Relaxed structures from a DFT study of these cases:
- an N vacancy with added H near the interface of Al2O3 on GaN(0001)
- an N vacancy near the interface of Al2O3 on GaN(0001)

They can include metastable forms and reference structures, such as a clean host or a free molecule. Learned potentials proposed many of the starting structures, and made any amorphous part.

A periodic cell (Al52Ga75H5N74O79), relaxed in r2SCAN:
285
Lattice="11.4785 0 0 -0.4415 11.47 0 -0.3313 -0.3754 23.6772" pbc="T T T"
N 2.543 3.981 0.046
N 7.874 5.49 0.032
N 8.741 2.448 0.101
N 10.941 4.759 0.077
N 4.771 6.254 0.146
N 6.993 8.549 0.146
N 0.816 10.059 0.061
N 6.555 0.181 0.218
N 0.349 1.668 0.195
N 3.931 9.379 0.168
N 1.709 7.031 0.256
N 10.088 7.82 0.32
N 9.173 10.88 0.288
Ga 5.17 1.485 0.675
Ga 2.168 2.187 0.707
Ga 7.36 3.733 0.672
Ga 4.316 4.469 0.738
Ga 1.219 5.195 0.701
Ga 2.565 10.624 0.747
Ga 8.315 0.725 0.849
Ga 10.475 2.987 0.754
Ga 9.59 5.987 0.798
Ga 6.573 6.747 0.764
Ga 3.514 7.578 0.779
Ga 5.702 9.834 0.8
Ga 10.985 11.317 0.806
Ga 0.394 8.324 0.882
Ga 8.714 9.072 0.895
N 1.141 5.101 2.649
N 5.188 1.455 2.666
N 2.11 2.222 2.682
N 10.483 2.932 2.706
N 7.391 3.729 2.673
N 4.293 4.514 2.706
N 9.62 6.003 2.748
N 6.56 6.796 2.721
N 3.562 7.639 2.679
N 5.73 9.896 2.734
N 2.556 10.639 2.717
N 8.308 0.688 2.773
H 1.213 6.096 2.84
N 0.433 8.294 2.837
N 8.769 9.079 2.814
N 10.967 11.366 2.751
Ga 5.629 3.234 3.336
Ga 4.789 6.295 3.339
Ga 3.978 9.453 3.349
Ga 6.533 0.219 3.372
Ga 3.432 0.96 3.354
Ga 0.353 1.693 3.371
Ga 8.713 2.474 3.377
Ga 2.554 3.99 3.395
Ga 10.864 4.685 3.409
Ga 7.841 5.499 3.362
Ga 10.093 7.779 3.419
Ga 6.992 8.573 3.405
Ga 0.799 10.138 3.442
Ga 9.189 10.878 3.412
Ga 2.009 7.654 3.844
N 6.528 0.227 5.319
N 3.385 0.977 5.31
N 0.335 1.659 5.327
N 8.71 2.466 5.33
N 5.594 3.247 5.295
N 2.45 4.103 5.34
N 10.857 4.69 5.338
N 7.807 5.507 5.311
N 4.763 6.311 5.295
N 9.999 7.777 5.35
N 6.964 8.603 5.347
N 3.949 9.485 5.31
N 0.786 9.981 5.385
N 9.184 10.877 5.357
Ga 3.469 7.663 5.843
Ga 4.26 4.537 5.928
Ga 8.292 0.688 5.977
Ga 5.162 1.463 5.951
Ga 2.065 2.264 5.981
Ga 10.482 2.924 5.997
Ga 7.37 3.732 5.956
Ga 1.052 5.455 6.049
Ga 9.561 5.991 5.977
Ga 6.524 6.81 5.953
Ga 8.741 9.09 5.988
Ga 5.682 9.923 5.979
Ga 2.528 10.642 5.976
Ga -0.516 11.327 6.011
Ga 0.318 8.051 6.07
N 3.372 7.579 7.812
N 8.276 0.662 7.929
N 5.155 1.453 7.898
N 2.075 2.201 7.939
N 7.388 3.733 7.907
N 4.283 4.515 7.87
N 9.575 6.008 7.931
N 6.514 6.819 7.895
N 8.747 9.086 7.937
N 5.622 9.887 7.92
N 2.512 10.633 7.924
N -0.09 -0.104 7.961
N 10.49 2.937 7.955
N 1.175 5.232 8.04
N 0.313 8.309 8.008
Ga 5.606 3.238 8.508
Ga 4.728 6.312 8.46
Ga 6.961 8.617 8.527
Ga 3.839 9.361 8.517
Ga 6.491 0.21 8.57
Ga 3.403 0.933 8.581
Ga 0.329 1.663 8.635
Ga 8.711 2.445 8.555
Ga 2.544 3.974 8.554
Ga 10.865 4.731 8.611
Ga 7.809 5.523 8.566
Ga 1.647 7.04 8.588
Ga 10.031 7.774 8.614
Ga 0.773 10.079 8.622
Ga 9.179 10.873 8.593
N 5.609 3.254 10.436
N 4.752 6.329 10.39
N 6.462 0.255 10.517
N 3.381 0.921 10.538
N 8.718 2.447 10.493
N 2.588 3.968 10.517
N 7.786 5.531 10.529
N 6.97 8.666 10.456
N 3.834 9.367 10.463
N 9.198 10.883 10.54
N 0.326 1.63 10.631
N 10.844 4.736 10.584
N 1.685 7.025 10.575
N 10.042 7.744 10.563
N 0.784 10.017 10.589
Ga 1.205 5.207 11.002
Ga 7.37 3.715 11.056
Ga 4.357 4.564 11.065
Ga 6.483 6.87 11.068
Ga 3.469 7.588 11.093
Ga 8.753 9.108 11.108
Ga 5.609 9.922 11.057
Ga 8.257 0.664 11.191
Ga 5.117 1.526 11.18
Ga 2.105 2.207 11.2
Ga 10.455 2.918 11.156
Ga 2.522 10.606 11.203
Ga 9.508 6.012 11.291
Ga 0.321 8.232 11.255
Ga -0.526 11.266 11.308
H 8.285 0.605 12.724
O 1.101 5.019 12.839
O 6.567 7.383 12.836
O 7.305 3.362 12.881
O 4.773 4.79 12.907
O 3.873 7.509 12.892
O 9.059 8.961 12.937
O 5.315 9.995 12.874
O 4.745 1.959 12.961
O 1.823 2.435 13.038
O 10.389 2.991 13.094
O 9.014 6.126 13.148
O -0.262 10.705 13.105
O 2.547 10.829 13.089
O 0.213 7.847 13.167
Al 5.598 3.321 13.747
Al 8.125 7.666 13.666
Al 0.514 3.576 13.79
Al 5.285 8.385 13.806
Al 8.721 2.9 13.891
Al 4.023 6.066 13.918
Al 0.834 6.372 13.934
Al 4.152 10.895 13.944
Al 10.562 9.193 14.077
Al 1.126 11.13 14.305
Al 2.869 2.391 14.491
O 8.653 1.328 14.756
O -0.292 5.232 14.831
O 2.423 6.196 14.761
Al 9.337 5.734 14.921
O 6.959 8.617 14.859
O 5.54 0.467 15.005
O 4.118 3.613 14.992
O 4.245 9.42 14.976
O 5.074 6.856 15.069
O 9.647 7.621 15.112
O 3.059 0.738 15.209
O 0.425 0.775 15.185
O 6.644 2.976 15.231
O 8.968 4.016 15.189
O 0.715 9.616 15.234
O 9.444 10.245 15.228
O 1.377 3.137 15.348
Al 10.15 0.503 15.37
Al 7.024 1.171 15.59
O 7.525 5.941 15.663
Al 7.961 9.635 15.945
Al 6.496 7.316 16.13
Al 7.456 4.219 16.292
Al 4.502 0.839 16.495
Al 2.425 6.495 16.506
Al 0.638 1.982 16.629
Al -0.15 5.076 16.63
O 7.25 11.087 16.559
Al 4.34 3.964 16.722
Al 4.075 9.158 16.665
O 10.329 1.465 16.832
O 0.746 6.518 16.896
O 2.596 8.215 16.853
Al 0.978 9.085 16.889
O 9.734 5.821 16.969
Al 9.621 7.609 17.027
O 7.97 8.271 17.09
O 6.148 1.437 17.208
O 3.815 2.366 17.276
O 5.917 4.524 17.37
O 3.225 5.214 17.417
O 5.331 8.056 17.356
O 10.769 8.902 17.44
O 0.026 3.573 17.509
O 3.983 10.753 17.461
O 8.5 3.816 17.778
Al 9.541 2.447 18.03
Al 7.141 0.358 18.076
O 1.506 1.397 18.123
O 1.559 9.848 18.476
Al 9.064 5.358 18.699
O 8.492 1.172 18.761
Al 3.31 2.314 18.968
O 9.705 7.215 19.007
Al 5.081 7.676 19.071
Al 10.282 9.303 19.121
Al 1.54 -0.025 19.206
Al 5.897 4.635 19.199
O 5.911 10.783 19.252
O -0.622 11.021 19.315
Al 0.319 3.455 19.371
O 2.147 3.67 19.361
Al 2.93 5.319 19.369
O 4.652 6.01 19.426
O 3.752 8.809 19.434
O 8.693 10.116 19.362
Al 4.095 10.651 19.359
O 10.559 2.194 19.493
O 10.702 4.945 19.476
O 1.674 6.637 19.458
O 3.392 0.595 19.592
Al 9.867 0.495 19.681
O 4.818 3.262 19.665
O 7.537 5.217 19.701
Al 1.946 8.442 19.652
Al -0.193 6.663 19.822
O 6.515 8.086 19.938
Al 7.123 9.681 19.866
O 0.12 8.499 20.086
O 1.588 -0.293 21.149
O 6.727 2.05 21.339
O 0.541 3.598 21.299
O 3.052 5.13 21.296
O 3.988 10.625 21.317
O 9.331 0.621 21.415
O 3.42 2.27 21.539
Al 5.247 2.925 21.548
O 5.818 4.757 21.518
O 2.051 8.638 21.475
O 8.949 3.839 21.556
Al 7.611 5.128 21.646
O 10.802 6.311 21.565
O 7.254 9.754 21.636
Al 3.172 0.448 21.682
O 8.05 6.915 21.734
O 4.849 7.637 21.739
Al 2.247 3.624 21.832
O 10.043 9.254 21.76
Al 0.489 9.577 21.78
Al 8.342 2.117 21.892
Al 10.599 4.5 21.866
Al 6.654 8.062 21.887
Al 4.493 5.887 21.963
Al 3.682 9.003 21.994
Al 8.777 10.47 22.147
Al 9.657 7.517 22.168
H 6.258 -0.203 22.874
H 0.004 1.268 22.851
H 1.351 6.709 22.913
N 5.267 2.863 23.646
N 3.103 0.509 23.656

A periodic cell (Al52Ga75H5N74O79, charge +1, net moment 1 μB), relaxed in HSE06:
285
Lattice="11.4785 0 0 -0.4415 11.47 0 -0.3313 -0.3754 23.6772" pbc="T T T"
N 7.87 5.504 0.04
N 0.797 10.094 0.045
N 8.748 2.469 0.116
N 2.526 4.019 0.083
N 10.964 4.796 0.131
N 4.765 6.268 0.144
N 6.972 8.565 0.147
N 6.547 0.191 0.227
N 0.341 1.696 0.204
N 3.916 9.393 0.162
N 1.696 7.076 0.258
N 10.055 7.839 0.299
N 9.161 10.899 0.282
Ga 5.162 1.495 0.666
Ga 2.161 2.208 0.702
Ga 7.357 3.746 0.665
Ga 4.315 4.479 0.735
Ga 2.549 10.641 0.727
Ga 8.307 0.743 0.845
Ga 10.48 3.018 0.769
Ga 1.231 5.257 0.798
Ga 9.58 6.01 0.797
Ga 6.567 6.759 0.752
Ga 3.515 7.595 0.751
Ga 0.349 8.366 0.829
Ga 5.681 9.847 0.803
Ga 10.969 11.345 0.798
Ga 8.691 9.095 0.877
N 5.182 1.452 2.663
N 2.109 2.225 2.683
N 10.508 2.986 2.726
N 7.394 3.736 2.674
N 4.303 4.502 2.708
N 6.55 6.796 2.717
N 3.516 7.6 2.687
N 5.668 9.877 2.744
N 2.538 10.636 2.702
N 10.961 11.376 2.749
N 8.296 0.703 2.775
N 1.239 5.305 2.774
N 9.618 6.02 2.755
N 0.377 8.323 2.794
N 8.736 9.097 2.805
Ga 3.429 0.952 3.335
Ga 5.636 3.224 3.324
Ga 4.79 6.276 3.321
Ga 1.778 7.09 3.301
Ga 3.892 9.395 3.333
Ga 6.514 0.204 3.356
Ga 0.352 1.705 3.357
Ga 8.725 2.495 3.363
Ga 2.548 3.997 3.363
Ga 10.941 4.761 3.385
Ga 7.844 5.502 3.351
Ga 10.059 7.802 3.381
Ga 6.962 8.578 3.385
Ga 0.802 10.115 3.401
Ga 9.18 10.892 3.394
N 6.506 0.195 5.309
N 3.4 0.945 5.3
N 0.335 1.686 5.321
N 8.713 2.466 5.322
N 5.613 3.231 5.289
N 2.498 4.028 5.334
N 10.891 4.722 5.342
N 7.831 5.512 5.307
N 4.767 6.282 5.281
N 10.015 7.799 5.337
N 6.945 8.591 5.333
N 3.87 9.398 5.29
N 9.174 10.881 5.346
N 0.775 10.061 5.356
H 1.106 6.86 5.78
Ga 5.169 1.452 5.945
Ga 7.38 3.735 5.95
Ga 4.295 4.506 5.929
Ga 6.534 6.798 5.946
Ga 3.509 7.607 5.866
Ga 11.372 -0.084 6.001
Ga 8.271 0.683 5.962
Ga 2.086 2.2 5.983
Ga 10.467 2.931 5.986
Ga 9.577 6.011 5.979
Ga 8.703 9.103 5.974
Ga 5.638 9.891 5.953
Ga 2.531 10.635 5.976
Ga 1.112 5.137 6.09
Ga 0.192 8.375 6.077
N 3.372 7.563 7.815
N 8.271 0.664 7.913
N 5.153 1.45 7.89
N 2.075 2.198 7.938
N 10.494 2.945 7.944
N 7.392 3.738 7.897
N 4.287 4.509 7.866
N 9.582 6.017 7.924
N 6.513 6.815 7.885
N 8.74 9.088 7.921
N 5.605 9.877 7.894
N 2.508 10.628 7.917
N -0.094 -0.098 7.951
N 1.183 5.234 8.009
N 0.309 8.319 7.98
Ga 8.709 2.446 8.546
Ga 5.614 3.232 8.504
Ga 4.736 6.3 8.47
Ga 6.951 8.617 8.517
Ga 3.834 9.358 8.52
Ga 6.487 0.201 8.555
Ga 3.406 0.93 8.588
Ga 0.326 1.668 8.642
Ga 2.562 3.962 8.571
Ga 10.854 4.734 8.618
Ga 7.809 5.524 8.564
Ga 1.646 7.048 8.578
Ga 10.018 7.78 8.617
Ga 0.772 10.098 8.638
Ga 9.171 10.878 8.585
N 5.61 3.258 10.425
N 4.754 6.326 10.391
N 6.966 8.671 10.442
N 6.463 0.249 10.496
N 3.378 0.925 10.537
N 8.719 2.455 10.478
N 2.583 3.975 10.517
N 7.788 5.536 10.52
N 1.677 7.028 10.549
N 3.827 9.368 10.457
N 9.198 10.886 10.527
N 0.326 1.636 10.632
N 10.848 4.743 10.574
N 10.043 7.752 10.553
N 0.783 10.019 10.587
Ga 1.202 5.215 11.013
Ga 7.37 3.719 11.053
Ga 4.361 4.561 11.074
Ga 6.486 6.876 11.068
Ga 3.468 7.587 11.086
Ga 8.747 9.114 11.104
Ga 5.605 9.923 11.056
Ga 8.256 0.671 11.172
Ga 5.128 1.525 11.167
Ga 2.105 2.211 11.217
Ga 10.451 2.923 11.161
Ga 2.523 10.612 11.211
Ga 9.505 6.021 11.292
Ga 0.317 8.235 11.261
Ga -0.531 11.27 11.308
H 8.289 0.624 12.711
O 1.085 5.037 12.84
O 6.572 7.402 12.827
O 4.78 1.947 12.934
O 7.301 3.374 12.872
O 4.757 4.785 12.913
O 3.872 7.509 12.879
O 9.063 8.966 12.925
O 5.3 10 12.867
O 1.822 2.464 13.049
O 10.378 3.01 13.087
O 9.014 6.141 13.141
O -0.26 10.711 13.097
O 2.541 10.839 13.089
O 0.216 7.853 13.16
Al 5.589 3.31 13.746
Al 8.126 7.68 13.669
Al 0.494 3.598 13.798
Al 5.282 8.393 13.806
Al 8.704 2.913 13.896
Al 4.023 6.077 13.916
Al 0.829 6.384 13.948
Al 4.146 10.904 13.944
Al 10.558 9.206 14.078
Al 1.118 11.138 14.311
Al 2.829 2.404 14.532
O 8.648 1.337 14.747
O -0.299 5.238 14.829
O 2.424 6.205 14.759
Al 9.327 5.749 14.923
O 6.958 8.631 14.85
O 5.528 0.478 15.004
O 4.112 3.597 14.996
O 4.243 9.43 14.974
O 5.077 6.875 15.053
O 9.637 7.634 15.104
O 3.043 0.746 15.211
O 0.414 0.785 15.183
O 6.651 2.985 15.22
O 8.962 4.032 15.185
O 0.699 9.623 15.232
O 9.437 10.255 15.216
Al 10.139 0.511 15.371
O 1.345 3.149 15.36
Al 7.018 1.177 15.584
O 7.518 5.955 15.662
Al 7.958 9.647 15.936
Al 6.493 7.334 16.123
Al 7.454 4.231 16.291
Al 4.5 0.847 16.495
Al 2.419 6.499 16.508
O 7.254 11.102 16.549
Al 0.617 1.984 16.639
Al -0.165 5.078 16.632
Al 4.34 3.965 16.727
Al 4.064 9.166 16.663
O 10.322 1.461 16.836
O 2.583 8.224 16.847
O 0.742 6.512 16.885
Al 0.967 9.093 16.888
O 9.725 5.835 16.96
Al 9.608 7.619 17.026
O 7.961 8.286 17.08
O 6.145 1.442 17.198
O 3.81 2.371 17.279
O 5.915 4.525 17.372
O 3.228 5.223 17.416
O 5.318 8.061 17.352
O 10.76 8.907 17.438
O -0.01 3.571 17.512
O 3.973 10.762 17.46
O 8.501 3.831 17.774
Al 9.552 2.468 18.027
Al 7.145 0.372 18.069
O 1.502 1.411 18.126
O 1.545 9.86 18.472
Al 9.059 5.366 18.698
O 8.492 1.189 18.753
Al 3.284 2.329 18.962
O 9.693 7.222 19.002
Al 5.067 7.692 19.068
Al 10.273 9.322 19.116
Al 1.528 -0.013 19.205
Al 5.888 4.644 19.198
O 5.905 10.804 19.246
O -0.633 11.036 19.314
Al 0.304 3.477 19.383
O 2.129 3.688 19.358
Al 2.922 5.331 19.371
O 4.645 6.024 19.432
O 3.741 8.827 19.438
O 8.685 10.13 19.376
Al 4.087 10.669 19.354
O 10.553 2.21 19.502
O 10.702 4.967 19.461
O 1.666 6.655 19.456
O 3.382 0.615 19.6
Al 1.933 8.457 19.648
Al 9.857 0.514 19.681
O 4.8 3.281 19.672
O 7.533 5.211 19.707
Al -0.203 6.675 19.816
O 6.493 8.111 19.942
Al 7.11 9.702 19.869
O 0.105 8.512 20.084
O 1.577 -0.273 21.142
O 0.535 3.629 21.316
O 3.042 5.146 21.302
O 3.977 10.645 21.316
O 9.32 0.641 21.416
O 6.734 2.105 21.355
Al 5.238 2.951 21.546
O 5.811 4.776 21.526
O 2.034 8.661 21.469
O 3.405 2.296 21.559
O 8.966 3.867 21.592
Al 7.606 5.136 21.641
O 10.786 6.328 21.564
O 7.241 9.768 21.639
Al 3.16 0.47 21.669
O 8.024 6.927 21.731
O 4.832 7.654 21.743
O 10.031 9.269 21.756
Al 0.474 9.601 21.762
Al 8.349 2.145 21.902
Al 2.235 3.653 21.859
Al 10.611 4.529 21.913
Al 6.635 8.078 21.882
Al 4.487 5.903 21.953
Al 3.667 9.023 21.978
Al 9.631 7.533 22.145
Al 8.766 10.486 22.136
H 6.252 -0.207 22.885
H -0.013 1.298 22.862
H 1.337 6.72 22.917
N 3.092 0.527 23.655
N 5.262 2.875 23.655

A periodic cell (Al52Ga75H5N74O79), relaxed in HSE06:
285
Lattice="11.4785 0 0 -0.4415 11.47 0 -0.3313 -0.3754 23.6772" pbc="T T T"
N 7.883 5.507 0.036
N 0.806 10.091 0.05
N 8.76 2.473 0.118
N 2.53 4.029 0.096
N 10.983 4.802 0.149
N 4.777 6.27 0.136
N 6.984 8.569 0.142
N 6.557 0.198 0.225
N 0.351 1.697 0.21
N 1.709 7.079 0.247
N 3.927 9.401 0.155
N 10.074 7.842 0.305
N 9.171 10.902 0.282
Ga 5.17 1.499 0.672
Ga 2.168 2.217 0.716
Ga 7.367 3.751 0.671
Ga 4.323 4.487 0.744
Ga 2.558 10.643 0.735
Ga 8.317 0.746 0.85
Ga 10.493 3.023 0.781
Ga 1.249 5.284 0.847
Ga 9.593 6.014 0.81
Ga 6.576 6.763 0.754
Ga 3.52 7.598 0.761
Ga 5.69 9.85 0.804
Ga 10.982 11.342 0.808
Ga 0.377 8.355 0.867
Ga 8.705 9.095 0.882
N 5.189 1.457 2.663
N 2.116 2.233 2.691
N 10.516 2.989 2.732
N 7.4 3.74 2.674
N 4.31 4.504 2.708
N 6.568 6.798 2.711
N 3.543 7.61 2.662
N 5.685 9.886 2.737
N 2.545 10.643 2.701
N 8.305 0.707 2.776
N 1.257 5.336 2.803
N 9.628 6.022 2.76
N 0.406 8.312 2.812
N 8.748 9.1 2.804
N 10.969 11.377 2.754
Ga 3.433 0.954 3.339
Ga 5.639 3.231 3.328
Ga 4.799 6.289 3.32
Ga 3.905 9.393 3.33
Ga 6.52 0.206 3.36
Ga 0.359 1.706 3.365
Ga 8.733 2.499 3.368
Ga 2.546 4.016 3.374
Ga 10.965 4.77 3.393
Ga 7.855 5.507 3.359
Ga 10.085 7.808 3.385
Ga 6.971 8.581 3.385
Ga 0.81 10.102 3.408
Ga 9.188 10.892 3.398
Ga 1.853 7.121 3.528
N 6.504 0.192 5.311
N 3.397 0.946 5.302
N 0.333 1.681 5.327
N 8.702 2.46 5.325
N 5.609 3.23 5.291
N 2.489 4.029 5.348
N 10.871 4.695 5.344
N 7.83 5.514 5.312
N 4.774 6.286 5.274
N 9.997 7.808 5.336
N 6.943 8.595 5.329
N 3.877 9.401 5.281
N 9.171 10.883 5.35
N 0.768 10.058 5.364
Ga 3.329 7.558 5.708
Ga 5.166 1.45 5.942
Ga 7.376 3.739 5.947
Ga 4.291 4.524 5.92
Ga 6.511 6.803 5.936
Ga 5.617 9.876 5.943
Ga 11.374 -0.091 6.002
Ga 8.263 0.677 5.962
Ga 2.085 2.201 5.985
Ga 10.457 2.92 5.986
Ga 9.58 6.013 5.974
H 0.779 6.758 6.04
Ga 8.695 9.102 5.97
Ga 2.537 10.62 5.964
Ga 1.088 5.13 6.112
Ga 0.191 8.356 6.083
N 3.338 7.552 7.764
N 8.262 0.66 7.915
N 5.149 1.449 7.89
N 2.072 2.189 7.943
N 10.483 2.938 7.948
N 7.387 3.736 7.898
N 4.282 4.505 7.864
N 9.577 6.016 7.926
N 6.503 6.815 7.882
N 8.731 9.088 7.922
N 5.595 9.873 7.891
N 2.502 10.626 7.912
N -0.102 -0.097 7.956
N 1.177 5.206 8.045
N 0.296 8.334 8.001
Ga 4.707 6.315 8.432
Ga 6.476 0.192 8.547
Ga 8.7 2.442 8.544
Ga 5.608 3.234 8.497
Ga 6.94 8.615 8.506
Ga 3.816 9.327 8.482
Ga 3.403 0.92 8.581
Ga 0.321 1.667 8.639
Ga 2.562 3.952 8.574
Ga 10.845 4.728 8.62
Ga 7.8 5.528 8.554
Ga 1.637 7.043 8.559
Ga 10.012 7.782 8.612
Ga 0.768 10.1 8.636
Ga 9.164 10.875 8.581
N 5.606 3.256 10.424
N 4.743 6.327 10.372
N 6.958 8.67 10.437
N 3.817 9.36 10.439
N 6.455 0.246 10.493
N 3.375 0.92 10.536
N 8.712 2.451 10.48
N 2.582 3.967 10.524
N 7.779 5.535 10.517
N 1.667 7.024 10.547
N 9.191 10.885 10.528
N 0.321 1.634 10.634
N 10.837 4.739 10.581
N 10.033 7.75 10.555
N 0.778 10.021 10.591
Ga 7.364 3.719 11.047
Ga 1.197 5.211 11.002
Ga 5.59 9.918 11.039
Ga 4.358 4.565 11.062
Ga 6.473 6.876 11.051
Ga 3.458 7.583 11.071
Ga 8.738 9.112 11.097
Ga 8.246 0.667 11.168
Ga 5.122 1.524 11.162
Ga 2.102 2.206 11.213
Ga 10.445 2.92 11.158
Ga 0.312 8.232 11.249
Ga 2.521 10.605 11.201
Ga 9.495 6.019 11.286
Ga -0.537 11.268 11.304
H 8.275 0.622 12.707
O 1.082 5.032 12.836
O 6.562 7.399 12.817
O 4.778 1.944 12.937
O 7.299 3.375 12.87
O 4.753 4.784 12.908
O 3.864 7.507 12.871
O 9.054 8.965 12.923
O 5.291 9.997 12.856
O 1.821 2.457 13.049
O 10.377 3.005 13.089
O 9.006 6.14 13.142
O -0.268 10.708 13.097
O 2.538 10.839 13.087
O 0.21 7.852 13.158
Al 5.588 3.311 13.74
Al 8.116 7.677 13.657
Al 0.496 3.593 13.792
Al 5.274 8.391 13.794
Al 8.703 2.914 13.892
Al 4.017 6.077 13.908
Al 0.825 6.38 13.937
Al 4.144 10.904 13.938
Al 10.553 9.2 14.07
Al 1.114 11.136 14.301
Al 2.832 2.404 14.528
O 8.648 1.338 14.745
O -0.301 5.241 14.828
O 2.419 6.206 14.755
O 6.954 8.628 14.844
Al 9.325 5.753 14.921
O 5.529 0.474 15.003
O 4.113 3.597 14.997
O 5.071 6.874 15.047
O 4.241 9.43 14.97
O 9.638 7.637 15.103
O 3.044 0.749 15.214
O 0.413 0.786 15.172
O 6.648 2.985 15.219
O 8.96 4.034 15.182
O 0.701 9.627 15.231
O 9.436 10.254 15.211
Al 10.139 0.509 15.363
O 1.347 3.149 15.358
Al 7.018 1.177 15.581
O 7.513 5.953 15.66
Al 7.957 9.644 15.929
Al 6.489 7.333 16.116
Al 7.456 4.23 16.292
Al 4.5 0.847 16.494
Al 2.417 6.497 16.505
O 7.254 11.099 16.544
Al 0.619 1.978 16.633
Al -0.17 5.072 16.631
Al 4.346 3.966 16.727
Al 4.063 9.165 16.659
O 10.324 1.45 16.832
O 2.579 8.224 16.841
O 0.745 6.497 16.898
Al 0.97 9.104 16.887
O 9.721 5.838 16.953
Al 9.61 7.622 17.025
O 7.96 8.285 17.074
O 6.149 1.439 17.195
O 3.818 2.372 17.284
O 5.318 8.06 17.347
O 5.921 4.522 17.377
O 3.237 5.227 17.41
O 10.763 8.911 17.437
O -0.023 3.559 17.503
O 3.975 10.761 17.457
O 8.508 3.829 17.771
Al 9.569 2.472 18.021
Al 7.154 0.373 18.065
O 1.5 1.402 18.114
O 1.549 9.864 18.471
O 8.501 1.194 18.747
Al 9.066 5.368 18.694
Al 3.302 2.337 18.972
O 9.697 7.226 18.994
Al 5.072 7.695 19.067
Al 10.278 9.321 19.119
Al 1.533 -0.009 19.206
Al 5.897 4.647 19.209
O 5.911 10.807 19.242
O 2.133 3.691 19.338
O -0.629 11.035 19.318
Al 0.31 3.483 19.384
O 10.717 4.975 19.434
Al 2.929 5.332 19.371
O 4.652 6.026 19.425
O 3.746 8.83 19.427
O 8.688 10.133 19.362
Al 4.091 10.672 19.353
O 10.562 2.212 19.502
O 1.678 6.657 19.457
O 3.386 0.62 19.594
Al 1.939 8.46 19.648
Al 9.862 0.517 19.68
O 4.809 3.283 19.675
O 7.547 5.212 19.706
Al -0.196 6.676 19.811
O 6.502 8.114 19.934
Al 7.117 9.705 19.867
O 0.112 8.509 20.079
O 1.584 -0.27 21.142
O 0.546 3.643 21.313
O 3.055 5.143 21.296
O 3.98 10.65 21.309
O 9.325 0.642 21.413
O 6.749 2.119 21.352
O 5.823 4.784 21.515
O 2.043 8.669 21.463
O 3.406 2.302 21.555
Al 5.249 2.957 21.56
O 8.987 3.872 21.595
Al 7.622 5.141 21.65
O 10.79 6.324 21.556
O 7.252 9.771 21.634
Al 3.163 0.475 21.679
O 8.038 6.934 21.727
O 4.841 7.659 21.732
O 10.04 9.272 21.75
Al 0.484 9.604 21.775
Al 8.362 2.151 21.909
Al 2.241 3.662 21.881
Al 10.628 4.533 21.943
Al 6.646 8.081 21.884
Al 4.495 5.907 21.956
Al 3.675 9.028 21.982
Al 8.776 10.488 22.14
Al 9.646 7.535 22.155
H 6.262 -0.197 22.883
H -0.001 1.299 22.868
H 1.338 6.715 22.908
N 3.099 0.534 23.656
N 5.271 2.88 23.651
